Task: estimate the HSE06 on r²SCAN geometries result for an O atom (bonded to 1 Ga and 2 Zn; 3.56 Å from the defect) (the lower in coupling of 2 such) at an O vacancy holding one H (charge +1; as H on metal; the missing O was bonded to 2 Ga and 1 Zn; nearest metals Ga at 1.8 Å, Zn at 2.0 Å, Ga at 2.8 Å, Ga at 3.5 Å and Ga at 3.6 Å) in amorphous Ga-Zn oxide (Ga:Zn = 1:1) (remark: such values missed their lab check; a learned potential made the glass).
Answer: ¹⁷O quadrupole coupling C_Q (eQV_zz/h) 3.91 MHz

Q: What does LAK on r²SCAN geometries give for an O atom (bonded to 2 Ga and 1 Zn; 3.47 Å from the defect) at an O vacancy with one H 2.2 Å away (charge -1; as H on metal; the missing O was bonded to 2 In and 1 Ga; the metals nearest to the vacant site are In at 1.4 Å, In at 1.9 Å, Ga at 2.9 Å, Zn at 3.0 Å and Ga at 3.1 Å) in low-density amorphous InGaZnO₄ (5.53 g/cm³) (remark: such values missed their lab check; a learned potential made the glass; it may ionize in a larger cell; metals trap two of the electrons, and in HSE06 such forms are almost never as stable as charge +1)?
A: The ¹⁷O quadrupole coupling C_Q (eQV_zz/h) is -4.67 MHz.

Q: What does r²SCAN with semicore states give for an O atom (bonded to 2 In and 2 Zn at 1.91 to 2.26 Å) in amorphous In-Zn oxide (In:Zn = 2:1) (defect-free, quenched sample 3) (remark: such values missed their lab check; a learned potential made the glass)?
A: The ¹⁷O quadrupole coupling C_Q (eQV_zz/h) is 2.06 MHz.

Q: What does DFT-r2SCAN give for an O atom (bonded to 3 Ga; 2.56 Å from the defect) (the lower in coupling of 2 such) at an O vacancy holding one H (charge +1; as H on metal; the missing O was bonded to 3 Ga; nearest metals Ga at 1.7 Å, Ga at 2.1 Å, Ga at 2.3 Å, Ga at 3.3 Å and Ga at 3.3 Å) in a-Ga₂O₃ (remark: such values missed their lab check; a learned potential made the glass)?
A: The ¹⁷O quadrupole coupling C_Q (eQV_zz/h) is 5.26 MHz and the quadrupolar asymmetry is 0.39.

Q: What does DFT-r2SCAN give for an O atom (bonded to 1 Ga and 2 Zn; to 2 Ga and 2 Zn without the defect; 2.13 Å from the defect) at an O vacancy (charge 0; the missing O was bonded to 2 Ga and 2 Zn; nearest metals Zn at 2.1 Å, Ga at 2.2 Å, Ga at 2.2 Å, Zn at 2.3 Å and Ga at 3.5 Å) in amorphous oxide of Ga and Zn in the atomic ratio 2:1 (remark: such values missed their lab check; a learned potential made the glass; the sign means little, as η is near 1)?
A: The ¹⁷O quadrupole coupling C_Q (eQV_zz/h) is -4.67 MHz and the quadrupolar asymmetry is 0.98.

Q: What does r²SCAN with semicore states give for an O atom (bonded to 3 Ga at 1.86 to 1.91 Å) in amorphous oxide of In and Ga in the atomic ratio 1:1 (defect-free, quenched sample 5) (remark: such values missed their lab check; a learned potential made the glass)?
A: The ¹⁷O quadrupole coupling C_Q (eQV_zz/h) is 6.11 MHz.

Q: What does r²SCAN with semicore states give for an O atom (bonded to 1 In, 1 Ga and 2 Zn at 1.86 to 2.25 Å) in amorphous In-Ga-Zn oxide (In:Ga:Zn = 2:1:3) (defect-free, quenched sample 6) (remark: such values missed their lab check; a learned potential made the glass)?
A: The ¹⁷O quadrupole coupling C_Q (eQV_zz/h) is -2.55 MHz.

Q: What does LAK on r²SCAN geometries give for an O atom (bonded to 2 Ga and 1 Zn; 2.73 Å from the defect) at an O vacancy holding two H (charge 0; as two H on metals; the missing O was bonded to 3 Ga; nearest metals Ga at 2.1 Å, Ga at 2.3 Å, Ga at 2.9 Å, Zn at 3.0 Å and Ga at 3.2 Å) in amorphous phase of In-Ga-Zn-O with 1:4:1 cation stoichiometry (remark: such values missed their lab check; a learned potential made the glass; includes a lasting rearrangement of the glass)?
A: The ¹⁷O quadrupole coupling C_Q (eQV_zz/h) is 3.79 MHz.

Q: What does LAK on r²SCAN geometries give for an O atom (bonded to 3 In and 1 Zn at 2.09 to 2.23 Å) in amorphous phase of In-Ga-Zn-O with 3:2:1 cation stoichiometry (defect-free, quenched sample 5) (remark: such values missed their lab check; a learned potential made the glass)?
A: The ¹⁷O quadrupole coupling C_Q (eQV_zz/h) is 1.88 MHz.

Task: estimate the LAK on r²SCAN geometries result for an O atom (bonded to 1 In, 1 Ga and 2 Zn; 3.27 Å from the defect) at an O vacancy holding two H (charge 0; as two H on metals; the missing O was bonded to 1 Ga and 3 Zn; nearest metals Zn at 1.7 Å, Zn at 2.0 Å, Ga at 2.3 Å, Zn at 2.9 Å and Ga at 3.2 Å) in amorphous phase of In-Ga-Zn-O with 1:3:2 cation stoichiometry (remark: such values missed their lab check; a learned potential made the glass).
Answer: ¹⁷O quadrupole coupling C_Q (eQV_zz/h) 3.04 MHz

Q: What does DFT-r2SCAN give for an O atom (bonded to 4 Zn; 3.07 Å from the defect) at an O vacancy holding one H (charge +1; as H on metal; the missing O was bonded to 1 Ga and 2 Zn; nearest metals Ga at 1.7 Å, Zn at 1.9 Å, Zn at 2.1 Å, Ga at 3.2 Å and Zn at 3.2 Å) in amorphous oxide of Ga and Zn in the atomic ratio 1:5 (remark: such values missed their lab check; a learned potential made the glass)?
A: The ¹⁷O quadrupole coupling C_Q (eQV_zz/h) is -2.00 MHz and the quadrupolar asymmetry is 0.54.

Q: What does LAK on r²SCAN geometries give for an O atom (bonded to 1 In and 3 Zn; 3.54 Å from the defect) at an O vacancy holding two H (charge +2; as one H on metal and a hydroxyl; the missing O was bonded to 1 Ga and 3 Zn; nearest metals Ga at 1.6 Å, Zn at 2.1 Å, Zn at 2.1 Å, Zn at 2.6 Å and In at 3.4 Å) in amorphous phase of In-Ga-Zn-O with 1:3:6 cation stoichiometry (remark: such values missed their lab check; a learned potential made the glass)?
A: The ¹⁷O quadrupole coupling C_Q (eQV_zz/h) is -2.43 MHz.